First-principles data

formula & system & functional & remark & core-level Ru 3d5/2 binding energy (from the Fermi level, calibrated to one measured line) [eV] & core-level Ru 3d5/2 binding-energy shift (relative to the substrate's own line) [eV] \\
\hline
Ru(0001)-(2×2) with 0.25 ML of O in hcp sites & surface Ru atom (bonded to 9 Ru, and to O of the adsorbate; 1.2 Å below the adsorbate-free surface's top heavy atom) beside intact adsorbed tBuCOOH, coverage 0.99 × 10¹⁴ cm⁻² & PBEsol ΔSCF on r2SCAN+rVV10 geometries & its lab check passed, but had no case like this & 279.81 & -0.19 \\